crystal & symmetry & system & theory & remark & result \\
\hline
Hf3Zn3N & Fd-3m & Y substituting for Hf, 1 in 12 & PBEsol & doubtful: the average over energy may be far from the value at the Fermi level itself, and can even change the other way & density of states within about 0.4 eV of the Fermi level 0.569 states/eV per atom \\
Ru & - & Ta at a substitutional site, substitution level 1/36 & PBEsol & - & density of states within about 0.4 eV of the Fermi level 0.806 states/eV per atom \\
CaSi2 & I41/amd & Hf substituting for Ca, 1 in 10 & r²SCAN & - & density of states within about 0.4 eV of the Fermi level 0.264 states/eV per atom \\
Zr2PtGeSi & C2/m & - & r²SCAN & - & density of states within about 0.4 eV of the Fermi level 0.442 states/eV per atom; shear modulus (Hill average) 75.38 GPa; Young's modulus (Hill average) 196.2 GPa; Poisson's ratio (Hill average) 0.301; longitudinal speed of sound in a polycrystal 5.401 km/s; transverse speed of sound in a polycrystal 2.880 km/s \\
2H-NbS2 & P63/mmc & Ce substituting for Nb, 25% Ce & r2SCAN+D3(BJ) & - & density of states within about 0.4 eV of the Fermi level 0.620 states/eV per atom \\
TiCr2 & Fd-3m & Ca substituting for Ti, 1 in 8 & r²SCAN & - & density of states within about 0.4 eV of the Fermi level 0.854 states/eV per atom \\
YZr2N3 & P-3m1 & Sc substituting for Zr, 1 in 8 & N12 & - & density of states within about 0.4 eV of the Fermi level 0.263 states/eV per atom \\
NbPd$_{4}$ & No. 87 & - & r²SCAN & - & density of states within about 0.4 eV of the Fermi level 0.717 states/eV per atom \\
Ga$_{2}$NTi$_{6}$ & No. 123 & - & LDA & - & density of states within about 0.4 eV of the Fermi level 1.092 states/eV per atom \\
Pd2AgCu5 & I4/mmm & neutral Ag-on-Cu antisite (next to 2 Ag, 6 Cu and 4 Pd), 32-atom cell & HSE06 & - & density of states within about 0.4 eV of the Fermi level 0.229 states/eV per atom \\
LuPdSn & P31m & neutral Pd vacancy (next to 3 Lu and 6 Sn), 27-atom cell & PBEsol & - & density of states within about 0.4 eV of the Fermi level 0.405 states/eV per atom \\
beta-CNb$_{2}$ & No. 162 & La substituting for Nb, La doping level: 16.7% & WC & - & density of states within about 0.4 eV of the Fermi level 0.650 states/eV per atom \\
SbSc$_{4}$Te$_{3}$ & No. 65 & - & r²SCAN & - & density of states within about 0.4 eV of the Fermi level 0.657 states/eV per atom \\
Nb6Mo5Al & C2/m & Sc substituting for Nb (next to 2 Al, 6 Mo and 6 Nb), 1 in 12 & r2SCAN+SOC & - & density of states within about 0.4 eV of the Fermi level 0.685 states/eV per atom \\
InO$_{2}$Sc$_{3}$ & No. 59 & Ge substituting for In, substitution level 1/4 & r²SCAN & - & density of states within about 0.4 eV of the Fermi level 0.356 states/eV per atom \\
La$_{4}$Mg$_{3}$ & No. 65 & Cd substituting for Mg, substitution level 1/12 & PBEsol & - & density of states within about 0.4 eV of the Fermi level 1.372 states/eV per atom \\
Ge6Si5C & Pm & neutral Si vacancy (site 1 of 5), 72-atom cell & HSE06 & doubtful: a label or description may not fit the structure that was computed & density of states within about 0.4 eV of the Fermi level 0.085 states/eV per atom \\
Ta5Si3 & Fmmm & Sn substituting for Si (site 1 of 3), 1 in 12 & AM05 & - & density of states within about 0.4 eV of the Fermi level 0.367 states/eV per atom \\
TaSn3S4Se4 & P2/m & neutral S vacancy (next to 3 Sn), 24-atom cell & SOGGA & - & density of states within about 0.4 eV of the Fermi level 0.299 states/eV per atom \\
BaPt$_{3}$ & No. 12 & La substituting for Ba (20-fold site), substitution level 1/9 & HSE12s & - & density of states within about 0.4 eV of the Fermi level 0.457 states/eV per atom \\
Hf$_{3}$Se$_{5}$Te$_{3}$Ti & No. 156 & - & r²SCAN & - & density of states within about 0.4 eV of the Fermi level 0.255 states/eV per atom \\
CoGeY & No. 129 & - & N12 & - & density of states within about 0.4 eV of the Fermi level 0.908 states/eV per atom \\
Co$_{7}$FeNi$_{2}$ & No. 156 & - & AM05 & - & density of states within about 0.4 eV of the Fermi level 1.059 states/eV per atom; spin polarisation near the Fermi level -43.76 %; largest spin moment on one atom 2.244 μB \\
PdNF & P-1 & neutral Pd vacancy, 36-atom cell & PBEsol & - & density of states within about 0.4 eV of the Fermi level 0.252 states/eV per atom \\